an isolated pair of neutral Y and Te atoms, lowest electronic state found, spin-unrestricted
functional: scalar-relativistic r2SCAN
spin-squared expectation value ⟨S²⟩ at 0.35 Å: 3.76
spin-squared expectation value ⟨S²⟩ at 0.4 Å: 0.75
spin-squared expectation value ⟨S²⟩ at 0.45 Å: 0.76
spin-squared expectation value ⟨S²⟩ at 0.5 Å: 8.76
spin-squared expectation value ⟨S²⟩ at 0.6 Å: 0.75
spin-squared expectation value ⟨S²⟩ at 0.7 Å: 0.75